{"compound": "HfTi3Ge2Si6", "space_group": "C2", "system": "Sb substituting for Ge (10-fold site), 1 in 6", "method": "DFT-LDA", "remark": "doubtful: it includes the strain energy of another functional's geometry", "substitutional energy [eV]": 0.9}
{"compound": "SrNi3Al2", "space_group": "P6/mmm", "system": "In substituting for Al, 1 in 12", "method": "r²SCAN", "substitutional energy [eV]": 0.8}
{"compound": "chalcopyrite MgGeAs2", "system": "Ag substituting for Mg, 1 in 10", "method": "DFT-LDA", "remark": "doubtful: it includes the strain energy of another functional's geometry", "substitutional energy [eV]": 1.8}
{"compound": "Nb7Ta2", "space_group": "#12", "system": "W substituting for Nb (site 1 of 4), 1 in 28", "method": "GGA-PBEsol", "substitutional energy [eV]": -0.1}
{"compound": "Bi2FeMgO6", "space_group": "#146", "system": "As substituting for Bi (site 2 of 2), 1 in 8", "method": "GGA-PBEsol", "remark": "doubtful: the cells may differ in a second way, such as a distortion that only some of them made, so their differences needn't come from the stated change", "substitutional energy [eV]": 2.7}
{"compound": "CrIr3", "space_group": "Pm-3m", "system": "V substituting for Cr, 1 in 8", "method": "GGA-PBEsol", "substitutional energy [eV]": -1.0}
{"compound": "Ta2NiAl3", "space_group": "R-3m", "system": "Si substituting for Al, 1 in 12", "method": "GGA-PBEsol", "substitutional energy [eV]": -0.6}
{"compound": "InCuPtMg", "space_group": "#216", "system": "Ni substituting for Cu, 1 in 8", "method": "MS-B86bl", "remark": "doubtful: it includes the strain energy of another functional's geometry", "substitutional energy [eV]": 0.0}
{"compound": "CuSr2O3", "space_group": "#71", "system": "Si substituting for Cu, 1 in 5", "method": "r²SCAN+SOC", "remark": "doubtful: it includes the strain energy of another functional's geometry", "substitutional energy [eV]": -2.6}
{"compound": "W2SeTe3", "system": "Cl substituting for Te (site 1 of 3) in a sheet, 1 in 18", "method": "GGA-PBEsol", "remark": "doubtful", "substitutional energy [eV]": 0.3}
{"compound": "B20 CoSi", "system": "Ni substituting for Si, 1 in 16", "method": "r²SCAN", "substitutional energy [eV]": 1.5}
{"compound": "Al8Cu3Ni3Ir2", "space_group": "#99", "system": "Ag substituting for Cu (next to 8 Al, 1 Cu and 5 Ir), 1 in 6", "method": "HSE", "substitutional energy [eV]": 0.9}
{"compound": "corundum-type Ti2O3", "system": "Li substituting for Ti, 1 in 16", "method": "r²SCAN+rVV10", "substitutional energy [eV]": 0.1}
{"compound": "TaCuRb2Se4", "space_group": "#2", "system": "Cd substituting for Cu, 1 in 4", "method": "GGA-PBEsol", "remark": "doubtful: it relaxed to a cell whose proportions differ from the given one's by over 8%", "substitutional energy [eV]": 1.3}
{"compound": "MoSi2-type Ti2Pd", "space_group": "I4/mmm", "system": "W substituting for Ti, 1 in 18", "method": "optB86b-vdW", "remark": "doubtful: it includes the strain energy of another functional's geometry", "substitutional energy [eV]": 1.2}
{"compound": "Ga2AgSe4", "space_group": "#82", "system": "Zn substituting for Ga (site 2 of 2), 1 in 10", "method": "r²SCAN", "remark": "doubtful: it includes the strain energy of another functional's geometry", "substitutional energy [eV]": 1.0}
{"compound": "ZnHg3Te4", "space_group": "#121", "system": "Cd substituting for Hg (site 1 of 2), 1 in 12", "method": "HSE", "remark": "doubtful: it includes the strain energy of another functional's geometry", "substitutional energy [eV]": -0.6}
{"compound": "Pd5Ir", "space_group": "#187", "system": "Pt substituting for Pd (site 2 of 3), 1 in 45", "method": "r²SCAN", "substitutional energy [eV]": -0.1}
{"compound": "Mn4CrW", "space_group": "#216", "system": "Sb substituting for Cr, 1 in 4", "method": "r²SCAN", "substitutional energy [eV]": 0.6}
{"compound": "Hf3Sc5N8", "space_group": "#166", "system": "C substituting for N (next to 2 Hf and 4 Sc), 1 in 16", "method": "r²SCAN+D3(BJ)-ATM", "remark": "doubtful: it includes the strain energy of another functional's geometry", "substitutional energy [eV]": 2.3}
{"compound": "SnMo3S7Te", "space_group": "#156", "system": "Sc substituting for Mo (site 1 of 3), 1 in 9", "method": "DFT-LDA", "remark": "doubtful: it includes the strain energy of another functional's geometry", "substitutional energy [eV]": -1.0}
{"compound": "tetradymite-type Sb2SeTe2", "system": "Cl substituting for Te, 1 in 14", "method": "r²SCAN+D3(BJ)", "remark": "doubtful", "substitutional energy [eV]": -0.3}
{"compound": "GaCu2Ti", "space_group": "#225", "system": "Pt substituting for Cu, 1 in 16", "method": "HSE", "remark": "doubtful: it includes the strain energy of another functional's geometry", "substitutional energy [eV]": -1.8}
{"compound": "SnHgK2Se4", "space_group": "#121", "system": "Au substituting for Hg, 1 in 4", "method": "r²SCAN", "substitutional energy [eV]": 1.4}